With ωB97M-V without VV10//ωB97X-D3(BJ), we obtain for gaseous SiH(OEt) (name: ethoxohydridosilicon) an electric dipole moment of 1.66 D.
Calculations on a single gas-phase pair of neutral Cl and Pb atoms (lowest state found, a positive value means Pb is the positive end of the dipole) with scalar-relativistic r2SCAN yield a dipole moment with the atoms 0.7 Å apart of -0.78 D, a dipole moment with the atoms 0.8 Å apart of 0.23 D, a dipole moment with the atoms 0.9 Å apart of 0.09 D, a dipole moment with the atoms 1 Å apart of -0.44 D, a dipole moment with the atoms 1.1 Å apart of -1.07 D and a dipole moment with the atoms 1.2 Å apart of -1.63 D.
With PBE0-D3(BJ), we obtain for gaseous Mg(acac)2(C2H4) (acac: acetylacetonato) a molecular dipole moment of 0.16 D, an energy of the highest-lying occupied molecular orbital of -6.57 eV, a theoretical E_gap (HOMO-LUMO) of 5.35 eV, a vibrational zero-point energy of 731.5 kJ/mol, a S°(298 K) of 648 J/(mol K) and a harmonic frequency of the mode with the highest IR intensity of 1653 1/cm.
Calculations on a single gas-phase pair of neutral Ar and I atoms (lowest state found, a positive value means I is the positive end of the dipole) with scalar-relativistic r2SCAN yield a dipole moment with the atoms 2 Å apart of -2.94 D, a dipole moment with the atoms 2.2 Å apart of -2.46 D, a dipole moment with the atoms 2.4 Å apart of -1.97 D, a dipole moment with the atoms 2.6 Å apart of -1.53 D, a dipole moment with the atoms 2.8 Å apart of -1.13 D and a dipole moment with the atoms 3 Å apart of -0.82 D.
With PBE0-D3(BJ), we obtain for gaseous IrHF4 (remark: spin-orbit coupling is treated only roughly; a ground state's spin is unsure) a molecular dipole moment of 0.50 D, an energy of the highest-lying occupied molecular orbital of -9.07 eV, a theoretical E_gap (HOMO-LUMO) of 2.80 eV, a vibrational zero-point energy of 43.1 kJ/mol, a S°(298 K) of 344 J/(mol K) and a harmonic frequency of the mode with the highest IR intensity of 670 1/cm.
With PBE0-D3(BJ), we obtain for gaseous WI2 a molecular dipole moment of 1.11 D, an energy of the highest-lying occupied molecular orbital of -6.03 eV, a theoretical E_gap (HOMO-LUMO) of 2.33 eV, a vibrational zero-point energy of 2.6 kJ/mol, a S°(298 K) of 355 J/(mol K) and a harmonic frequency of the mode with the highest IR intensity of 230 1/cm.
Calculations on gaseous VH2 (name: vanadium dihydride) with ωB97M-V without VV10//ωB97X-D3(BJ) yield an electric dipole moment of 3.41 D.
Calculations on gaseous Hf(OH) (name: hydroxohafnium) with ωB97M-V without VV10//ωB97X-D3(BJ) yield an electric dipole moment of 0.73 D.
Calculations on gaseous Me2O (name: dimethyl ether) with ωB97M-V without VV10//ωB97X-D3(BJ) yield an electric dipole moment of 1.29 D and an orientationally averaged static electronic polarizability of 5.02 Å3.
With scalar-relativistic r2SCAN, we obtain for a single gas-phase pair of neutral Cd and Lu atoms (lowest state found, a positive value means Lu is the positive end of the dipole) a dipole moment with the atoms 2.6 Å apart of 0.79 D and a dipole moment with the atoms 2.8 Å apart of 0.83 D.
With ωB97M-V without VV10//ωB97X-D3(BJ), we obtain for gaseous TiCpCl2 (name: dichloro(cyclopentadienyl)titanium) an electric dipole moment of 3.77 D.
Calculations on gaseous Si(NH2)(OMe)3 (name: aminotrimethoxysilane) with ωB97M-V without VV10//ωB97X-D3(BJ) yield an electric dipole moment of 1.12 D.
With PBE0-D3(BJ), we obtain for gaseous Ti(iPr)4 a molecular dipole moment of 0.00 D, an energy of the highest-lying occupied molecular orbital of -6.48 eV, a theoretical E_gap (HOMO-LUMO) of 5.45 eV, a vibrational zero-point energy of 962.8 kJ/mol, a S°(298 K) of 627 J/(mol K) and a harmonic frequency of the mode with the highest IR intensity of 3002 1/cm.
With PBE0-D3(BJ), we obtain for gaseous LaCp2(NHMe) a molecular dipole moment of 1.62 D, an energy of the highest-lying occupied molecular orbital of -5.92 eV, a theoretical E_gap (HOMO-LUMO) of 4.75 eV, a vibrational zero-point energy of 575.0 kJ/mol, a S°(298 K) of 510 J/(mol K) and a harmonic frequency of the mode with the highest IR intensity of 781 1/cm.
Calculations on gaseous PhMe with PBE0-D3(BJ) yield a μ of 0.42 D, a highest occupied molecular orbital (HOMO) level of -6.96 eV, a theoretical ΔE_HOMO-LUMO of 6.74 eV, an E_ZPE of 336.8 kJ/mol and a S°(298 K) of 327 J/(mol K).
Calculations on gaseous SiH2(py) (py: pyridine) with PBE0-D3(BJ) yield a molecular dipole moment of 6.09 D, an energy of the highest-lying occupied molecular orbital of -5.04 eV, a theoretical E_gap (HOMO-LUMO) of 3.00 eV, a vibrational zero-point energy of 279.1 kJ/mol, a S°(298 K) of 342 J/(mol K) and a harmonic frequency of the mode with the highest IR intensity of 2024 1/cm.